First-principles data

Crystal; Symmetry; Functional; Remark; Result
monazite-type bismuth arsenate; -; r2SCAN with HSE06 band edges; -; p-type doping limit above the VBM 1.63 eV
LiB13C2; Imma, No. 74; r2SCAN with HSE06 band edges; -; "p-type doping limit above the VBM -0.26 eV; n-type doping limit below the CBM 1.53 eV"
CaAl2Si2-type BaMg2As2; P-3m1; r2SCAN+rVV10 with HSE06 band edges; -; "p-type doping limit above the VBM -0.05 eV; n-type doping limit below the CBM -0.70 eV"
ferroelectric barium aluminate; -; r2SCAN with HSE06 band edges; only lower bounds; "p-type doping limit above the VBM 0.92 eV; n-type doping limit below the CBM 0.18 eV"
MgMo3S4; P-1, No. 2; r2SCAN with HSE06 band edges; -; "p-type doping limit above the VBM 0.04 eV; n-type doping limit below the CBM 1.19 eV"
Al11O15N; P1, No. 1; r2SCAN with HSE06 band edges; -; "p-type doping limit above the VBM 3.21 eV; n-type doping limit below the CBM 1.54 eV"
beryllium diphosphide (BeP2); C2/c, No. 15; r2SCAN with HSE06 band edges; only lower bounds; "p-type doping limit above the VBM -0.66 eV; n-type doping limit below the CBM -0.92 eV"
3R-AgRhO2; -; r2SCAN with HSE06 band edges; -; "p-type doping limit above the VBM -1.06 eV; n-type doping limit below the CBM 0.25 eV"
Mg2ZnS3; Cc, No. 9; r2SCAN with HSE06 band edges; -; "p-type doping limit above the VBM 0.28 eV; n-type doping limit below the CBM 0.12 eV"
topaz-type Al2GeO4F2; -; r2SCAN with HSE06 band edges; only lower bounds; "p-type doping limit above the VBM 1.32 eV; n-type doping limit below the CBM 1.55 eV"
ordered ZnSnAs1.5P0.5; C2, No. 5; r2SCAN+rVV10 with HSE06 band edges; -; "p-type doping limit above the VBM -0.16 eV; n-type doping limit below the CBM -0.11 eV"
CuMg2GaS4; I-42m, No. 121; r2SCAN with HSE06 band edges; -; "p-type doping limit above the VBM 0.73 eV; n-type doping limit below the CBM 0.83 eV"
BABF (BaAl(BO3)F2); P-62c, No. 190; r2SCAN with HSE06 band edges; only lower bounds; "p-type doping limit above the VBM 2.20 eV; n-type doping limit below the CBM 1.90 eV"
cubic inverse perovskite Ca3GeO; -; r2SCAN with HSE06 band edges; -; "p-type doping limit above the VBM -1.06 eV; n-type doping limit below the CBM -0.22 eV"
MgTa2Ir3Sb3; Cc, No. 9; r2SCAN with HSE06 band edges; -; "p-type doping limit above the VBM 0.05 eV; n-type doping limit below the CBM 0.25 eV"
chalcopyrite zinc silicon arsenide; I-42d, No. 122; r2SCAN with HSE06 band edges; -; "p-type doping limit above the VBM -0.37 eV; n-type doping limit below the CBM 0.43 eV"